Pd4Pt in R-3m, rhombohedral, [0001] axis strained uniaxially by -1% | GGA-PBEsol | ⟨ε_⊥⟩: 0.338 %
CdMgS4Zn2 in P3m1, trigonal, [11-20] axis strained uniaxially by -1.5% | GGA-PBE | ⟨ε_⊥⟩: 0.402 %
HgSe3Sn in P3m1, trigonal, [11-20] axis strained uniaxially by +2.4% | PBE+D3(BJ) | ⟨ε_⊥⟩: -0.759 %
hcp silver, [0001] axis strained uniaxially by -1% | GGA-PBE | ⟨ε_⊥⟩: 0.306 %
PtSe10Sn4 in P-3m1, trigonal, [11-20] axis strained uniaxially by +3% | r2SCAN+rVV10 | ⟨ε_⊥⟩: -1.108 %
Al2LuO6Y in P-3m1, trigonal, [0001] axis strained uniaxially by +1.2% | r²SCAN | ⟨ε_⊥⟩: -0.454 %
GaVC2 in P3m1, +1.5% uniaxial strain along [0001] | GGA-PBEsol | ⟨ε_⊥⟩: -0.280 %
ordered In0.5Al0.5N in P3m1, trigonal, [0001] axis strained uniaxially by +0.75% | GGA-PBEsol | ⟨ε_⊥⟩: -0.189 %
Co9NbTa2 in P-3m1, trigonal, [11-20] axis strained uniaxially by -1.5% | r²SCAN | ⟨ε_⊥⟩: 0.377 %
Ge2MgO6Zn in R3, rhombohedral, [0001] axis strained uniaxially by +1.6% | GGA-PBEsol | ⟨ε_⊥⟩: -0.273 %
Cu2InAlO4 in R-3m, +3% uniaxial strain along [0001] | GGA-PBEsol (remark: doubtful) | ⟨ε_⊥⟩: -1.093 %
HfNi2Si2 in I4/mmm, -1% uniaxial strain along [001] | GGA-PBEsol | ⟨ε_⊥⟩: 0.412 %
Mo4N5Y in P4/mmm, tetragonal, [001] axis strained uniaxially by +1.5% | GGA-PBEsol | ⟨ε_⊥⟩: -0.570 %
GaMn6Sn in P-6m2, hexagonal, [0001] axis strained uniaxially by -0.8% | GGA-PBEsol | ⟨ε_⊥⟩: 0.160 %
ordered AlP0.5Sb0.5 in P3m1, trigonal, [11-20] axis strained uniaxially by -1.5% | r²SCAN | ⟨ε_⊥⟩: 0.341 %
MoSe2Te2W in P3m1, trigonal, [1-100] axis strained uniaxially by -2.4% | PBE+D3(BJ) | ⟨ε_⊥⟩: 0.435 %
InNO4 in P3221, trigonal, [11-20] axis strained uniaxially by -1% | GGA-PBE | ⟨ε_⊥⟩: 0.245 %
As6Ga3In4P in R3m, rhombohedral, [0001] axis strained uniaxially by -1% | GGA-PBE | ⟨ε_⊥⟩: 0.222 %
B4 magnesium oxide, [11-20] axis strained uniaxially by +0.8% | GGA-PBEsol | ⟨ε_⊥⟩: -0.407 %
CoZnTe2 in P-3m1, +0.75% uniaxial strain along [11-20] | GGA-PBEsol | ⟨ε_⊥⟩: -0.292 %
GaAlNAs in P3m1, +2.4% uniaxial strain along [11-20] | GGA-PBEsol | ⟨ε_⊥⟩: -0.674 %
Al3NO3 in R-3m, rhombohedral, [0001] axis strained uniaxially by -1% | GGA-PBEsol | ⟨ε_⊥⟩: 0.178 %
hexagonal lanthanum oxysulfide, [0001] axis strained uniaxially by -1.2% | GGA-PBEsol | ⟨ε_⊥⟩: 0.350 %
AgBaIn2Ir in I4mm, tetragonal, [110] axis strained uniaxially by +0.5% | r²SCAN | ⟨ε_⊥⟩: -0.149 %
breithauptite (nickel antimonide), [0001] axis strained uniaxially by +2% | r²SCAN | ⟨ε_⊥⟩: -0.516 %
AsI3 in R-3, -1% uniaxial strain along [1-100] | r2SCAN+D3(BJ) | ⟨ε_⊥⟩: 0.125 %
rutile ZnF2 in P42/mnm, +1.5% uniaxial strain along [001] | GGA-PBE | ⟨ε_⊥⟩: -0.630 %
ordered Ge0.75Si0.25 in P-6m2, hexagonal, [0001] axis strained uniaxially by -2% | GGA-PBEsol | ⟨ε_⊥⟩: 0.346 %
BaNiS2 in P4/nmm, tetragonal, [001] axis strained uniaxially by +2% | GGA-PBE | ⟨ε_⊥⟩: -0.232 %
C5Hf2Ti2W in R3m, rhombohedral, [1-100] axis strained uniaxially by +1.5% | GGA-PBEsol | ⟨ε_⊥⟩: -0.314 %
ordered Ga0.5Al0.5N in P3m1, trigonal, [1-100] axis strained uniaxially by +1% | GGA-PBE | ⟨ε_⊥⟩: -0.231 %
WGe2 (tungsten digermanide) in I4/mmm, tetragonal, [001] axis strained uniaxially by +1.5% | GGA-PBEsol | ⟨ε_⊥⟩: -0.297 %